Calculated properties

Compound  Case  Method  Remark  Removal energy (at the easiest site found, with any ligands taken from the surface) [eV]
Si(111):H, one H on each top Si atom, after substituting Br for 5.2 H per nm²  removal of one surface atom as SiBr(g), periodic surface cell, 1.15 nm² in area  r2SCAN+rVV10  not checked against measurements; an upper bound  6.32
rearranged form of bare monoclinic HfO2(001), after adsorbing 8.5 HF per nm²  removal of one surface atom as H2O(g), 1.05 nm² cell  RPBE//r2SCAN+rVV10  not checked against measurements; a rebuilt layer, which a real surface needn't reach; an upper bound  -0.08